DFT results

pristine Mo(110), band of the bend of SiH bonded to three Mo (the higher in wavenumber of 2 such; one mode per cell) at the reacting site before the step Cl* + SiH3* → SiH3Cl (earlier: SiH3Cl dissociates at its bond to Cl), 1.1 nm² cell by rev-vdW-DF2 (remark: not checked against measurements) → infrared intensity (per cell, field normal to the surface) 0.0 km/mol
a-HfO2 (6.7 OH/nm²), band of the rock of CH3 bonded to Si (the highest in wavenumber of 3 such; 3 modes per cell) at the reacting site after the step O-H* + SiMe3(NMe2) → O-SiMe3* + HNMe2, 1.2 nm² cell by DFT (PBEsol) (remark: not checked against measurements; one small patch, and a learned potential made the glass; the product may have lower forms) → infrared intensity (per cell, field normal to the surface) 25 km/mol
α-cristobalite SiO2(101) with 4.9 single silanols per nm², band of the antisymmetric Hf-Cl stretch of Cl bonded to Hf (mixed with the skeletal bend at Hf bonded to two Cl and three O; 2 modes per cell) at the reacting site after the step O-HfCl3* + iPrOH → O-HfCl2(OiPr)* + HCl (earlier: HfCl4 binds at O-H and loses Cl as HCl), 1.6 nm² cell by DFT (PBEsol) (remark: not checked against measurements; another conformer than in r2SCAN+rVV10; the product may have lower forms; less sure, as it couples to atoms that were held; rough, from few k-points) → infrared intensity (per cell, summed over both in-plane directions) 130 km/mol
pristine Ru(0001), band of the antisymmetric C-H stretch of CH2 bonded to C and Zn (mixed with the antisymmetric C-H stretch of CH3 bonded to C; one mode per cell) at the reacting site after the step ZnEt2 → ZnEt* + Et*, 1.0 nm² cell by DFT (PBEsol) (remark: not checked against measurements; the product may have lower forms) → infrared intensity (per cell, field normal to the surface) 0.0 km/mol
pristine Rh(111), band of the up-and-down vibration of H bonded to three Rh (one mode per cell) at the reacting site before the step Br* + H* → HBr (earlier: HBr dissociates at a bond to H), 1.0 nm² cell by rev-vdW-DF2 (remark: not checked against measurements) → infrared intensity (per cell, field normal to the surface) 0.1 km/mol
(0001)-oriented β-Si3N4 with 6.0 NH2 and 6.0 NH surface species per nm², band of the scissor of NH2 bonded to Si (5 modes per cell) at the reacting site before the step Ru(dmbd)(CO)3 → Ru(dmbd)(CO)2* + CO (dmbd = 2,3-dimethylbutadiene), 1.5 nm² cell by DFT (PBEsol) (remark: not checked against measurements) → infrared intensity (per cell, field normal to the surface) 150 km/mol
clean (2 × 1) Si(001) surface, band of the antisymmetric stretch of H bonded to Si and Sn (one mode per cell) at the reacting site after the step SnH4(g) → SnH3* + H* (at neighbouring atoms of two dimers in one row (bare Si and bare Ge)), 2.4 nm² cell by DFT (PBEsol) (remark: not checked against measurements; the product may have lower forms; rough, from few k-points) → infrared intensity (per cell, summed over both in-plane directions) 5700 km/mol
bare Ir(111), band of the symmetric C-H stretch of CH3 bonded to Al (one mode per cell) at the reacting site before the step Cl* + AlMe2* → AlMe2Cl (earlier: AlMe2Cl monomer dissociates at its bond to Cl), 1.0 nm² cell by rev-vdW-DF2 (remark: not checked against measurements) → infrared intensity (per cell, field normal to the surface) 3.1 km/mol